Calculated properties

| formula | system | method | remark | result |
|---|---|---|---|---|
| one H atom on freestanding h-BN monolayer with a 4-atom nanopore (one N and its 3 nearest neighbours missing) | - | r²SCAN+rVV10 | barely checked against measurements | binding energy Eb at the lowest-energy site (with respect to the isolated atom, positive for binding) 4.72 eV; adsorption energy vs ½ H2 at the lowest-energy site -2.39 eV; deepest-site energy referenced to an adatom on the defect-free sheet -4.65 eV |
| gaseous SnF3I | name: trifluoroiodotin | binary-encounter-Bethe (BEB) theory on G0W0 levels//ωB97X-D3(BJ) | not checked against measurements | total electron impact ionisation cross-section at 100 eV 10.7 Å²; total electron impact ionisation cross-section at 200 eV 8.94 Å²; total electron impact ionisation cross-section at 500 eV 5.50 Å²; total electron impact ionisation cross-section at 1000 eV 3.41 Å² |
| NH3 adsorbed on the (10-11) facet of Ni2Al3 with Al as the terminating layer | - | detailed balance with unit sticking on optB88-vdW//rev-vdW-DF2 | the same calculation in rev-vdW-DF2 missed its lab check on binding energies | lg(k_des/s⁻¹) at T = 200 °C 4.3; lg(k_des/s⁻¹) at T = 300 °C 6.1; lg(k_des/s⁻¹) at T = 400 °C 7.4 |
| MgCp2 adsorbed on Si0.5Ge0.5(100), with OH on each dimer's Si and H on its Ge, on alternate sides of the row | coverage 0.82 per nm², intact | r²SCAN+rVV10 | one random arrangement of the alloy | surface distortion energy 0.10 eV; adsorbate deformation energy 0.43 eV; adsorbate-surface interaction energy E_int at the adsorbed geometry -1.38 eV; E_ads,nl (nonlocal dispersion part of the adsorption energy) -0.49 eV |